crystal  case  theory  remark  result
α-cristobalite SiO2(101) surface with 4.9 single silanol groups per nm²  band of the bend of OH bonded to Si (mixed with the Si-O stretch of OH bonded to Si; motion of the slab's own bonds; 2 modes per cell) at the reacting site before the step O-H* + SiPh(OMe)3 → O-SiPh(OMe)2* + MeOH, 1.6 nm² cell  PBEsol  not checked against measurements; rough, from few k-points  IIR per cell (in-plane, x + y) 210 km/mol
silicon (100)-(2×1) surface with one NH2 group and one hydrogen atom per dimer and the groups lined up on one side of the row  band of the symmetric Si-N stretch of NH bonded to two Si (mixed with the rock of CH3 bonded to Si; Si-C stretch of CH3 bonded to Si; one mode per cell) at the reacting site after the step N-H* + SiMe3(NMe2) → N-SiMe3* + HNMe2, 1.2 nm² cell  r²SCAN+rVV10  not checked against measurements; the product may have lower forms  IR intensity per cell with the field normal to the surface 0.1 km/mol
a-InGaZnO4 surface at a coverage of 6.9 OH/nm²  band of the Zr-Cl stretch of Cl bonded to Zr (one mode per cell) at the reacting site after the step O-ZrCl3* + H2O → O-ZrCl2(OH)* + HCl (earlier: ZrCl4 binds at O-H and loses Cl as HCl), 1.2 nm² cell  r²SCAN+rVV10  not checked against measurements; one small patch, and a learned potential made the glass; other bonds also changed, which the equation doesn't show; the product may have lower forms  IR intensity per cell with the field normal to the surface 31 km/mol
β-Si3N4(0001) with 6.0 NH2 and 6.0 NH per nm²  band of the antisymmetric C-H stretch of CH3 bonded to C (4 modes per cell) at the reacting site before the step N-Hf(NH2)(NEtMe)2* + NH3 → N-Hf(NH2)2(NEtMe)* + HNEtMe (earlier: Hf(NEtMe)4 binds at N-H and loses NEtMe as HNEtMe, then NH3 replaces the grafted group's NEtMe with NH2, releasing HNEtMe), 1.5 nm² cell  PBEsol  not checked against measurements  IR intensity per cell with the field normal to the surface 21 km/mol